1. CoNiB [Fmmm], (311) slab: r2SCAN work function 5.03 eV
2. Y3Te2Se [P-3m1], (01-12) slab: r2SCAN work function 3.01 eV
3. ZrNb7 [P4/mmm], (104) slab: r2SCAN work function 4.51 eV
4. ReB2-type RuB2 [P63/mmc], (10-10) surface: r²SCAN+rVV10 work function 5.06 eV
5. Co7Ni8Ga [P4/mmm], (114) surface: r2SCAN work function 4.91 eV
6. LiSc2O3 [Immm], (130) slab: r2SCAN work function 2.15 eV
7. HfPtZn2 [Fm-3m], (311) surface: r2SCAN work function 4.27 eV
8. SrPd2Sn [R-3m], (0001) slab: PBEsol work function 1.89 eV
9. Mn3Co3Ge2Si [P-62m], (10-10) slab: r2SCAN work function 4.20 eV
10. CoNiSi4 [I41/amd], (110) slab, ISPIN = 1: r2SCAN work function 5.04 eV
11. HfVMo [Imma], (121) surface: r2SCAN work function 3.86 eV
12. Fe3Rh [Fm-3m], (331) slab: r2SCAN work function 4.38 eV
13. TaIr [Pmma], (111) slab: r2SCAN work function 4.37 eV
14. DyNi3Al9 [R32], (10-10) surface, no spin: r2SCAN work function 4.42 eV
15. Zr4BeB7 [P6/mmm], (10-12) slab: r2SCAN work function 3.74 eV
16. YRh3Bi2 [P6/mmm], (10-11) slab: r²SCAN+rVV10 work function 3.82 eV
17. B2CN [Pmma], (010) slab: r2SCAN work function 5.03 eV
18. YTcB2 [Pnma], (100) slab: r2SCAN work function 3.72 eV
19. CuCrTe2 [P-3m1], (0001) surface: r2SCAN work function 5.20 eV
20. Ti2NbC2N [P-3m1], (01-12) slab: r2SCAN work function 3.39 eV
21. RaAu [Pnma], (001) slab: r2SCAN work function 2.28 eV
22. D019 Fe3Sn, (11-20) slab: r2SCAN work function 4.15 eV
23. RhB [P63/mmc], (10-13) slab: r2SCAN work function 4.75 eV
24. Mo2B [I4/m], (103) surface: r2SCAN work function 4.32 eV
25. KBa3Ta4O12 [Im-3m], (211) slab: r2SCAN work function 2.18 eV
26. WBe2 [I4/mmm], (101) surface: r2SCAN work function 4.68 eV
27. SnBi2Sb2 [R-3m], (0001) slab: r²SCAN+rVV10 work function 4.16 eV
28. IrV2O6 [P21/c], (11-1) slab: r2SCAN work function 5.71 eV
29. La2AlI3 [P21/c], (001) slab: r2SCAN work function 3.80 eV
30. MgPdAs [I4/mmm], (001) slab: PBEsol work function 3.66 eV
31. MgCu5Cd4 [P4/mmm], (110) slab: r2SCAN work function 4.40 eV
32. TaFe2Ru9Ga2Al4 [P-1], (010) slab: r2SCAN work function 4.29 eV